crystal; space group; system; functional; remark; result; experimental value
VAu3; P63/mmc; (0001) surface, 6.9 Å film; r²SCAN; not the ground state; magnetic moment 0.83 μB/atom; -
Hf6 In1 N1; R-3, #148; (11-20) slab, 12.6 Å film; r²SCAN; -; surface energy γ 2.10 J/m^2; -
Cu1 Fe1 O3 S1 Sr2; P4/nmm, #129; (100) slab, 5.8 Å film; HSE; doubtful: a reported test of magnetic order or of stability may not show what is said of it; calculated bandgap energy 0.82 eV; -
W2SeTe3; -; sheet; GGA-PBEsol; doubtful; electron affinity χ 3.69 eV; -
As1 Ga6 N3 P2; Pm, #6; Cd_Ga defect (site 4 of 6), 1 in 12; r2SCAN+D3(BJ); -; substitution energy 1.78 eV; -
Ag1 Au6 Sn8; R-3, #148; -; PET-OMat-S (machine-learned potential); -; softest optical mode frequency at q = 0 (negative if unstable) 25.83 cm⁻¹; -
D03 Fe3Ga; Fm-3m; Co substituting for Fe (next to 8 Fe), 1 in 24; r²SCAN; -; "density of electronic states g(E) within roughly 0.4 eV on either side of the Fermi level 0.743 states/eV per atom; near-EF spin polarization -55.61 %; net spin magnetic moment per cell 60.67 μ_B; maximum site-projected spin moment 2.749 μ_B"; -
Li3Hg2In3Se3S5; P1; -; TPSS; -; calculated bandgap energy 1.35 eV; -
ordered MgS0.5Se0.5; Pmmn, #59; (010) slab, 5.3 Å film; SevenNet-0 (machine-learned potential); -; surface energy γ 0.23 J/m^2; -
Au1 Ba1 Mg2 Pt1; I4mm, #107; (100) slab, 8.7 Å film; vdW-DF3-opt1; -; density of electronic states g(E) within roughly 0.2 eV on either side of the Fermi level 0.430 states/eV per atom; -
BaMnP; P4/nmm; (100) surface, 3.8 Å film; HSE03; doubtful: it includes the strain energy of another functional's geometry; surface energy γ 0.68 J/m^2; -
MgSnAt4; -; sheet; HISS; -; IP 5.92 eV; -
Ag2 Ga2 Zn3; C2/m, #12; (100) slab, 4.3 Å film; HSE; -; calculated bandgap energy 0.00 eV; -
As4 Ga5 In1 P2; Cm, #8; neutral V_Ga defect (site 4 of 5), 36-atom cell, from the pure elements; GGA-PBEsol; doubtful; E_f 3.24 eV; -
Ba3 O7 Sn2; P2/m, #10; -; HSE12; -; "calculated widest band gap in the vicinity of the Fermi level 4.040 eV; calculated energy gap between occupied and unoccupied states 4.040 eV"; -
Al1 N3 Ti2 V2; P6_3/mmc, #194; -; PBEsol+DMFT; -; "highest long-lived on-site d-electron moment in the paramagnetic (PM) phase 0.430 μ_B; largest instantaneous d-shell magnetic moment 1.894 μ_B"; -
Ag5Al; C2/m; -; GGA-PBEsol; -; V/N 16.4 Å^3/atom; -
Ti6CSb2; Fm-3m; (111) surface, 19.1 Å film; r²SCAN; -; "mean nearest-neighbor separation 2.291 angstrom; film thickness measured between the outermost atomic centers 17.28 angstrom; smallest interatomic separation 2.043 angstrom"; -
Ag1 Mn1 Na1 Te2; P3m1, #156; -; r2SCANh; -; "net spin magnetic moment per cell 30 μ_B; maximum site-projected spin moment 4.628 μ_B"; -
ordered W0.6Mo0.4; Fmmm, #69; (010) slab, 4.5 Å film; SevenNet-l3i5 (machine-learned potential); -; surface energy γ 2.97 J/m^2; -
ordered Mg0.5Zn0.5SiO3; C2/c, #15; (001) slab, 7.4 Å film; r2SCAN+D3(BJ); -; IP 6.56 eV; -
tetragonal scheelite bismuth vanadate; I4_1/a, #88; Re_V defect, 1 in 4; GGA-PBEsol; doubtful; substitution energy 4.24 eV; -
gasparite-(La) (lanthanum arsenate); -; -; r²SCAN; -; formation energy -2.61 eV/atom; formation enthalpy -1556.9 kJ/mol, or -2.6894 eV/atom (298 K)
Ga2 In1 Te3; C2/m, #12; -; r2SCAN+D3(BJ); -; formation energy -0.41 eV/atom; -